Simulation summary

PBEsol on r2SCAN+rVV10 geometries run on slab model of the antipolar orthorhombic Pbca Hf₀.₅Zr₀.₅O₂ (100) surface (free-standing, 6 cation layers), indexed on a 10.0 × 5.2 × 5.1 Å cell, Hf and Zr in alternate planes, in-plane lattice relaxed, with areas as cut, bare (remark: not checked against measurements) finished: E_surf (mean of both faces) = 1.81 J m⁻², excess energy over the monoclinic bulk crystal (space group P21/c) = 541.6 meV per cation, energy of the parent bulk crystal relative to the bulk monoclinic (P21/c) phase = 40.9 meV per cation, magnitude of the vacuum-level offset between the two faces = 0.00 eV
r2SCAN on r2SCAN+rVV10 geometries run on a free-standing (111) film of 5 cation layers cut from cubic (Fm-3m) ZrO2, at -1.5% biaxial strain, bare, held to its symmetry (remark: not checked against measurements; keeps its phase only while its symmetry is held) finished: E_surf (mean of both faces, relative to the equally strained crystal) = 0.90 J m⁻², E − E_bulk(monoclinic P21/c, unstrained) = 429.3 meV per cation, magnitude of the vacuum-level offset between the two faces = 0.00 eV
PBEsol on r2SCAN+rVV10 geometries run on isolated slab with 8 metal-atom layers built from bulk P21/c HfO₂ in the (110) orientation, each surface carrying 3 added H₂O per 38 Å² (remark: the same calculation in r2SCAN+rVV10 missed its lab check) finished: E_surf (mean of both faces, relative to the crystal and free H2O at 0 K) = -0.37 J m⁻², ΔE per adsorbed H₂O with respect to the clean film (negative when adsorption is favored) = -1.500 eV